DFT results

| compound | symmetry | system | functional | remark | result |
|---|---|---|---|---|---|
| zinc-blende GeSi | F-43m | Mg on Ge's site, ordered model, charge -2, no free-carrier scattering, 1e20 defects/cm³ | r²SCAN + T-matrix and Boltzmann transport | this method missed its lab check on dopants that give free carriers; the change in the bonds probably reaches beyond the atoms calculated; the real, disordered material conducts heat much less well | reduction of the lattice thermal conductivity at 300 K 59 %; added thermal resistivity at 300 K 11 m K/kW |
| diamond (C) | - | Mg_C, charge +1, 3 unpaired electrons, no free-carrier scattering, 1e20 defects/cm³ | r²SCAN + T-matrix and Boltzmann transport | this method missed its lab check on dopants that give free carriers; leaves out scattering by the defect's spin or reorientation | reduction of the lattice thermal conductivity at 300 K 73 %; added thermal resistivity at 300 K 1.2 m K/kW |
| alpha-Ga2O3 | R-3c | Al_Ga, neutral, 1e20 defects/cm³, averaged over directions | r²SCAN + T-matrix and Boltzmann transport | this method missed its lab check | reduction of the lattice thermal conductivity at 300 K 2.8 %; added thermal resistivity at 300 K 1.7 m K/kW |
| BN | F-43m | F on N's site, neutral, 1e20 defects/cm³ | PBEsol (partly with r²SCAN force constants) + T-matrix and Boltzmann transport | the same calculation in r2SCAN missed its lab check; from a small supercell, whose images affect the defect strongly; rough, as a distortion around the defect is nearly unstable | reduction of the lattice thermal conductivity at 300 K 55 %; added thermal resistivity at 300 K 1.4 m K/kW |
| zincblende BP | - | Sn_B, charge +1, no free-carrier scattering, 1e20 defects/cm³ | HSE06 (partly with r²SCAN force constants) + T-matrix and Boltzmann transport | the same calculation in r2SCAN missed its lab check on dopants that give free carriers; from a small supercell, whose images affect the defect strongly | reduction of the lattice thermal conductivity at 300 K 72 %; added thermal resistivity at 300 K 4.8 m K/kW |
| GaN | - | Sn_Ga, charge +1, no free-carrier scattering, 1e20 defects/cm³, averaged over directions | HSE06 (partly with r²SCAN force constants) + T-matrix and Boltzmann transport | the same calculation in r2SCAN missed its lab check on dopants that give free carriers; the defect's scattering is probably a little low | reduction of the lattice thermal conductivity at 300 K 32 %; added thermal resistivity at 300 K 2.0 m K/kW |
| zinc-blende GaP | F-43m | Si on P's site, charge -1, no free-carrier scattering, 1e20 defects/cm³ | PBEsol (partly with r²SCAN force constants) + T-matrix and Boltzmann transport | the same calculation in r2SCAN missed its lab check on dopants that give free carriers; the defect's scattering is probably a little low | reduction of the lattice thermal conductivity at 300 K 17 %; added thermal resistivity at 300 K 2.2 m K/kW |
| rutile GeO2 | - | As_Ge, charge +1, no free-carrier scattering, 1e20 defects/cm³, averaged over directions | r²SCAN + T-matrix and Boltzmann transport | this method missed its lab check on dopants that give free carriers; the defect's scattering is probably a little low; the change in the bonds probably reaches beyond the atoms calculated | reduction of the lattice thermal conductivity at 300 K 3.7 %; added thermal resistivity at 300 K 0.73 m K/kW |
| zinc-blende GaAs | F-43m | Mg on Ga's site, charge -1, no free-carrier scattering, 1e20 defects/cm³ | PBEsol (partly with r²SCAN force constants) + T-matrix and Boltzmann transport | the same calculation in r2SCAN missed its lab check on dopants that give free carriers; the defect's scattering is probably a little low | reduction of the lattice thermal conductivity at 300 K 28 %; added thermal resistivity at 300 K 11 m K/kW |
| MgO | Fm-3m | B on O's site, charge +3, B relaxed off the site, like an interstitial beside a vacancy, no free-carrier scattering, 1e20 defects/cm³ | PBEsol (partly with r²SCAN force constants) + T-matrix and Boltzmann transport | the same calculation in r2SCAN missed its lab check on dopants that give free carriers; the defect's scattering is probably a little low | reduction of the lattice thermal conductivity at 300 K 37 %; added thermal resistivity at 300 K 11 m K/kW |
| InAs | - | S_As, charge +1, no free-carrier scattering, 1e20 defects/cm³ | r²SCAN + T-matrix and Boltzmann transport | this method missed its lab check on dopants that give free carriers; the defect's scattering is probably a little low; the host's gap nearly or wholly closes in this functional | reduction of the lattice thermal conductivity at 300 K 16 %; added thermal resistivity at 300 K 7.8 m K/kW |
| ZnInGaO4 | R3m | Ti on Ga's site, ordered model, charge +1, no free-carrier scattering, 1e20 defects/cm³, averaged over directions | PBEsol (partly with r²SCAN force constants) + T-matrix and Boltzmann transport | the same calculation in r2SCAN missed its lab check on dopants that give free carriers; the defect's scattering is probably a little low; the real, disordered material conducts heat much less well; probably a little high, from the phonon mesh | reduction of the lattice thermal conductivity at 300 K 3.0 %; added thermal resistivity at 300 K 1.3 m K/kW |
| GaSb | - | P_Sb, neutral, 1e20 defects/cm³ | HSE06 (partly with r²SCAN force constants) + T-matrix and Boltzmann transport | the same calculation in r2SCAN missed its lab check | reduction of the lattice thermal conductivity at 300 K 28 %; added thermal resistivity at 300 K 9.5 m K/kW |
| rutile SnO2 | P42/mnm | Ga on Sn's site, charge -1, no free-carrier scattering, 1e20 defects/cm³, averaged over directions | HSE06 (partly with r²SCAN force constants) + T-matrix and Boltzmann transport | the same calculation in r2SCAN missed its lab check on dopants that give free carriers; the defect's scattering is probably a little low | reduction of the lattice thermal conductivity at 300 K 8.1 %; added thermal resistivity at 300 K 1.8 m K/kW |
| cubic BAs | - | Se_As, charge +1, no free-carrier scattering, 1e20 defects/cm³ | r²SCAN + T-matrix and Boltzmann transport | this method missed its lab check on dopants that give free carriers | reduction of the lattice thermal conductivity at 300 K 52 %; added thermal resistivity at 300 K 0.73 m K/kW |
| α-Al2O3 | R-3c | P_O, charge -1, no free-carrier scattering, 1e20 defects/cm³, averaged over directions | PBEsol (partly with r²SCAN force constants) + T-matrix and Boltzmann transport | the same calculation in r2SCAN missed its lab check on dopants that give free carriers; the defect's scattering is probably a little low | reduction of the lattice thermal conductivity at 300 K 26 %; added thermal resistivity at 300 K 9.5 m K/kW |
| zincblende AlP | - | O_i, charge -2, no free-carrier scattering, 1e20 defects/cm³ | r²SCAN + T-matrix and Boltzmann transport | this method missed its lab check on dopants that give free carriers; the defect's scattering is probably a little low | reduction of the lattice thermal conductivity at 300 K 54 %; added thermal resistivity at 300 K 11 m K/kW |
| 3C-SiC | F-43m | P on C's site, charge +1, no free-carrier scattering, 1e20 defects/cm³ | HSE06 (partly with r²SCAN force constants) + T-matrix and Boltzmann transport | the same calculation in r2SCAN missed its lab check on dopants that give free carriers; the defect's scattering is probably a little low; may not be converged in the phonon mesh | reduction of the lattice thermal conductivity at 300 K 38 %; added thermal resistivity at 300 K 1.1 m K/kW |
| Si | - | Sn_Si, neutral, 1e20 defects/cm³ | r²SCAN + T-matrix and Boltzmann transport | this method missed its lab check | reduction of the lattice thermal conductivity at 300 K 54 %; added thermal resistivity at 300 K 7.2 m K/kW |
| InP | - | Si_In, charge +1, no free-carrier scattering, 1e20 defects/cm³ | PBEsol (partly with r²SCAN force constants) + T-matrix and Boltzmann transport | the same calculation in r2SCAN missed its lab check on dopants that give free carriers; the defect's scattering is probably a little low | reduction of the lattice thermal conductivity at 300 K 49 %; added thermal resistivity at 300 K 19 m K/kW |
| beta-Si3N4 | - | As_N, 6h N site, neutral, As relaxed off the site, 1e20 defects/cm³, averaged over directions | PBEsol (partly with r²SCAN force constants) + T-matrix and Boltzmann transport | the same calculation in r2SCAN missed its lab check; may not be converged in the phonon mesh; this method makes the pure crystal's conductivity far too high; a defect's relative effect may be much too large | reduction of the lattice thermal conductivity at 300 K 63 % |
| wurtzite AlN | P63mc | interstitial Fe, charge +1, 3 unpaired electrons, no free-carrier scattering, 1e20 defects/cm³, averaged over directions | HSE06 (partly with r²SCAN force constants) + T-matrix and Boltzmann transport | the same calculation in r2SCAN missed its lab check on dopants that give free carriers; the defect's scattering is probably a little low; leaves out scattering by the defect's spin or reorientation | reduction of the lattice thermal conductivity at 300 K 56 %; added thermal resistivity at 300 K 3.7 m K/kW |
| monoclinic ZrO2 | P21/c | vacancy on O's site, threefold O site, charge +2, no free-carrier scattering, 1e20 defects/cm³, averaged over directions | PBEsol (partly with r²SCAN force constants) + T-matrix and Boltzmann transport | the same calculation in r2SCAN missed its lab check on dopants that give free carriers; the defect's scattering is probably a little low; the host's anharmonic force constants fit less well than usual; a lower structure may have been missed; this charge state may not be the stable one | reduction of the lattice thermal conductivity at 300 K 15 %; added thermal resistivity at 300 K 17 m K/kW |
| bixbyite In2O3 | - | Cu_i, charge +1, no free-carrier scattering, 1e20 defects/cm³ | PBEsol (partly with r²SCAN force constants) + T-matrix and Boltzmann transport | the same calculation in r2SCAN missed its lab check on dopants that give free carriers; the defect's scattering is probably a little low; rough, as an atom is too loosely held to be harmonic | reduction of the lattice thermal conductivity at 300 K 47 %; added thermal resistivity at 300 K 69 m K/kW |
| wurtzite ZnO | P63mc | Bi on Zn's site, charge +1, no free-carrier scattering, 1e20 defects/cm³, averaged over directions | r²SCAN + T-matrix and Boltzmann transport | this method missed its lab check on dopants that give free carriers; the defect's scattering is probably a little low | reduction of the lattice thermal conductivity at 300 K 51 %; added thermal resistivity at 300 K 22 m K/kW |
| AlSb | - | B_Sb, charge -2, no free-carrier scattering, 1e20 defects/cm³ | PBEsol (partly with r²SCAN force constants) + T-matrix and Boltzmann transport | the same calculation in r2SCAN missed its lab check on dopants that give free carriers; the defect's scattering is probably a little low | reduction of the lattice thermal conductivity at 300 K 47 %; added thermal resistivity at 300 K 21 m K/kW |